Calculations on Mn₃VO₈ (space group Pmmm) with DFT (PBE) yield a magnetic moment of 0.3 μB/atom.

With mBJ, we obtain for GaAs (space group F4̄3m) (with the lattice vectors of GaP) a hole mass (harmonic mean over directions) of 0.208 m_e. When unstrained GaAs (F-43m) is measured, the hole mass is 0.5 m_e (298 K).

Calculations on Si₂GeSn (space group P3m1) ((101̄0) biaxial strain, ε = +2.4%) with DFT (PBE) yield a calculated band gap of 0.0 eV.

Calculations on Al3NP2 (space group P3m1) (on the lattice of Ga3NP2) with hybrid DFT (HSE06) yield a calculated smallest direct gap of 0.910 eV.

With DFT (PBE), we obtain for TaGe (space group Fm3̄m) (remark: doubtful) a mean Fermi velocity of 6.109 10⁵ m/s.

Calculations on CrGa2O4 (space group Fd-3m) with PET-OMat-S (machine-learned potential) (remark: not the ground state) yield a lowest optical phonon at the zone centre (negative if imaginary) of 125.6 cm⁻¹.

Calculations on In2GaPAs2 (space group Cm) (-2% biaxial strain in the (001) plane) with DFT (LDA) yield an energy relative to the unstrained cell of 7.282 meV/atom and a mean in-plane stress, positive in tension of -2.407 GPa.

Calculations on Al₂NiCo (space group Cmmm) ((001) biaxial strain, ε = -0.5%) with PW91 yield a density of states within about 0.2 eV of the Fermi level of 0.648 states/eV per atom.